DFT results

According to PET-MAD-S 1.6 (machine-learned potential), α-quartz SiO$_2$ (+2.4% biaxial strain in the (10-10) plane, other dimensions held) has an energy relative to the unstrained structure of 5.028 meV per atom and a ⟨σ$_∥$⟩ (tension positive) of 2.501 GPa.

According to PBE, Hf3 O16 Ti2 Zr3 [C2] (-0.5% biaxial strain in the (010) plane) has a calculated E$_{gap}$ of 3.37 eV.

According to PBE, Sn2SSe [R-3m] (remark: doubtful: the gap is so narrow that the bands may be crossed or inverted) has a calculated direct gap E$_g$,dir of 0.073 eV.

At the PET-OMat-S (machine-learned potential) level, Pb1 Se1 Te1 Zn1 [P3m1] shows a lowest optical phonon frequency at Γ (imaginary shown as negative) of 25.83 1/cm.